r²SCAN with spin–orbit coupling + Boltzmann transport with a constant mean free path gives hexagonal YCuIn [P$\bar{6}$2m] (after r2SCAN structural relaxation) (remark: not checked against measurements) a transverse orbital magnetoresistance Δρ/ρ (averaged over three axes, with field times mean free path at 100 T nm) of 1.0 %, a transverse orbital magnetoresistance Δρ/ρ (averaged over three axes, with field times mean free path at 1000 T nm) of 32 %, a longitudinal orbital magnetoresistance Δρ/ρ (averaged over three axes, with field times mean free path at 100 T nm) of 0.49 % and a longitudinal orbital magnetoresistance Δρ/ρ (averaged over three axes, with field times mean free path at 1000 T nm) of 13 %.
r²SCAN + Boltzmann transport with a constant mean free path gives orthorhombic Ni$_{5}$Ga$_{3}$ [Cmmm] (at the r2SCAN equilibrium geometry, lattice constants ordered c < a < b) (remark: not checked against measurements) a transverse orbital magnetoresistance Δρ/ρ (averaged over three axes, with field times mean free path at 100 T nm) of 1.3 %, a transverse orbital magnetoresistance Δρ/ρ (averaged over three axes, with field times mean free path at 1000 T nm) of 29 %, a longitudinal orbital magnetoresistance Δρ/ρ (averaged over three axes, with field times mean free path at 100 T nm) of 0.48 % and a longitudinal orbital magnetoresistance Δρ/ρ (averaged over three axes, with field times mean free path at 1000 T nm) of 12 %.